{"formula": "clean bixbyite In₂O₃(111)", "case": "ligand transfer O* + SiF4 → O-SiF3* + F*, which hands F to a top In atom (originally bonded to 5 O), cell area 1.78 nm²", "xc": "r2SCAN+rVV10", "remark": "the ligand ends on another atom", "F-In distance in the product between the atoms that were meant to bond [Å]": 3.63, "r(Si–O) for the newly formed bond, product [Å]": 1.61}